Computed values

HSE predicts that Nb₂Pd in Fmmm, no. 69 has a lowest zone-centre optic mode frequency (negative when imaginary) of 82.10 cm⁻¹. GGA-PBEsol gives LaTiNiAs₂ in I4̄m2, no. 119 a lowest zone-centre optic mode frequency (negative when imaginary) of 82.53 cm⁻¹. GGA-PBEsol gives Al2B3N5 in I-4m2 (at 2 GPa) a lowest zone-centre optic mode frequency (negative when imaginary) of 204.8 cm⁻¹, a mean electronic dielectric constant ε_∞ of 4.804, a direction-averaged n(0) of 2.192 and a refractive index difference n_e − n_o of -0.015. r²SCAN predicts that TaNbCu₃Ag₃ in P4mm, no. 99 has a lowest zone-centre optic mode frequency (negative when imaginary) of 36.36 cm⁻¹. HSE03 gives CaLa₂Te₃ in P3̄m1, no. 164 (+3.6% [0001]/[11̄00] shear strain) a lowest zone-centre optic mode frequency (negative when imaginary) of 67.63 cm⁻¹. HSE12s gives Sc₃SbSe₂ in Immm, no. 71 (external pressure of 0.5 GPa) a lowest zone-centre optic mode frequency (negative when imaginary) of 72.91 cm⁻¹. r²SCAN gives Mg2GaBiO6 in R3 (-3% biaxial strain in the (10-10) plane) a lowest zone-centre optic mode frequency (negative when imaginary) of 184.5 cm⁻¹, a mean electronic dielectric constant ε_∞ of 4.492 and a direction-averaged n(0) of 2.119. r²SCAN predicts that BeCu₂SnTe₄ in I4̄2m, no. 121 has a lowest zone-centre optic mode frequency (negative when imaginary) of 57.29 cm⁻¹. r²SCAN gives rock-salt SrO in Fm-3m (+1.5% uniaxial strain along [001]) a lowest zone-centre optic mode frequency (negative when imaginary) of 181.6 cm⁻¹. HSE predicts that ZnCdSn2P3As in P1 (+1% biaxial strain in the (001) plane) has a lowest zone-centre optic mode frequency (negative when imaginary) of 68.28 cm⁻¹. GGA-PBEsol gives CoPtF6 in R-3 a lowest zone-centre optic mode frequency (negative when imaginary) of 133.8 cm⁻¹. r²SCAN gives Ba₂MgIn₃ in Cm, no. 8 a lowest zone-centre optic mode frequency (negative when imaginary) of 56.26 cm⁻¹. r²SCAN predicts that LiLa2AgO2Se2 in P-4m2 has a lowest zone-centre optic mode frequency (negative when imaginary) of 53.42 cm⁻¹, a mean electronic dielectric constant ε_∞ of 5.971 and a direction-averaged n(0) of 2.443. r²SCAN gives Co₂PtPdSi₂ in P4mm, no. 99 (under uniaxial strain of +0.75% in the [110] direction) a lowest zone-centre optic mode frequency (negative when imaginary) of 94.86 cm⁻¹. r²SCAN gives CrRh₄ in I4/m, no. 87 (under uniaxial strain of -1% in the [100] direction) a lowest zone-centre optic mode frequency (negative when imaginary) of 164.0 cm⁻¹. HSE gives CaLa₂Ir in R3m, no. 160 (external pressure of 2 GPa) a lowest zone-centre optic mode frequency (negative when imaginary) of 60.30 cm⁻¹.